Calculated properties

[r2SCAN] anhydrite (calcium sulphate): rms displacement along one axis at 298 K (Ca) = 0.088 Å, rms displacement along one axis at 298 K (S) = 0.079 Å, rms displacement along one axis at 298 K (O) = 0.108 Å
[r2SCAN] Mg2ZnSb2 [P3m1]: rms displacement along one axis at 298 K (Mg) = 0.149 Å, rms displacement along one axis at 298 K (Zn) = 0.145 Å, rms displacement along one axis at 298 K (Sb) = 0.131 Å
[r2SCAN] scheelite-type potassium periodate: rms displacement along one axis at 298 K (K) = 0.139 Å, rms displacement along one axis at 298 K (I) = 0.116 Å, rms displacement along one axis at 298 K (O) = 0.147 Å
[r2SCAN+rVV10] monoclinic Na3ErCl6 [P21/c, monoclinic]: rms displacement along one axis at 298 K (Na) = 0.186 Å, rms displacement along one axis at 298 K (Er) = 0.122 Å, rms displacement along one axis at 298 K (Cl) = 0.163 Å